HLE17 predicts that the point defect Zr_Sc (site 2 of 2) in Sc₂InAl₂N₅ [I4mm] (sublattice concentration 1/10) has a theoretical largest E_g near the Fermi energy of 0.888 eV and a theoretical E_LUMO − E_HOMO of 0.000 eV.
DFT-HSE06 gives Mg₂Cd₄S₅Se [Cm] a theoretical largest E_g near the Fermi energy of 2.756 eV and a theoretical E_LUMO − E_HOMO of 2.756 eV.
DFT-HSE06 predicts that Al₂B₃N₅ [I4̄m2] has a theoretical largest E_g near the Fermi energy of 3.767 eV and a theoretical E_LUMO − E_HOMO of 3.767 eV.
r²SCANh gives wolframite-type indium vanadate a theoretical largest E_g near the Fermi energy of 2.776 eV and a theoretical E_LUMO − E_HOMO of 2.776 eV.
DFT-HSE06 gives the point defect Mn_Li in layered lithium niobite (sublattice concentration 1/8) a theoretical largest E_g near the Fermi energy of 2.082 eV, a theoretical E_LUMO − E_HOMO of 0.000 eV, a net μ_spin per cell of 4 Bohr magnetons and a largest atomic spin magnetic moment of 4.332 Bohr magnetons.
DFT-r2SCAN gives CsLi₂BaBr₅ [P4/mmm] a theoretical largest E_g near the Fermi energy of 4.814 eV and a theoretical E_LUMO − E_HOMO of 4.814 eV.
DFT-r2SCAN gives Ag₄Bi₂Sb₂TeSe₇ [P1] (closely spaced dopants) a theoretical largest E_g near the Fermi energy of 0.222 eV and a theoretical E_LUMO − E_HOMO of 0.222 eV.
r²SCAN+D3(BJ) predicts that the neutral point defect Ga_In (next to 1 In, 1 S and 2 Se) in In₃GaSe₂S₂ [Pm] (cell size N_atoms = 32) has a theoretical largest E_g near the Fermi energy of 1.039 eV and a theoretical E_LUMO − E_HOMO of 1.039 eV.